Calculated properties

substitutional silicon on the indium site with additional hydrogen in the vicinity of the amorphous Al₂O₃/bixbyite In₂O₃(001) interface, 3.7 Å into the bixbyite In2O3 from interface 1
functional: DFT-HSE06
remark: one site in one model; shallow levels aren't counted
stable charge across the gap of bixbyite In2O3: 2 e